First-principles data

Formula & Space group & Theory & Remark & Energy relative to the P63mc structure [meV/atom] \\
\hline
15R-zinc sulfide & R3m & PBEsol+U & doubtful: it includes the strain energy of another functional's geometry & 0.29 \\